We ran GGA-PBEsol on W₂MoSi₆ in C222, #21 and found that its volume is 13.3 Å³ per atom. When Cd₄CoSe₅ in R3m, #160 (at p = 2 GPa) is calculated with GGA-PBEsol, the lattice constant a is 4.127 Å, the lattice constant c is 51.57 Å, the density is 5.916 g/cm³, the mean distance to the nearest neighbour is 2.517 Å and the mean distance from the Co site to its 4 nearest neighbours is 2.402 Å. When ordered ZnSe₀.₄Te₀.₆ in Cm, #8 is calculated with SevenNet-0 (machine-learned potential), the lowest optical phonon at the zone centre (negative if imaginary) is 46.22 cm⁻¹. When B6AsSb5 in P3m1 is calculated with LDA, the formation energy is 0.35 eV per atom.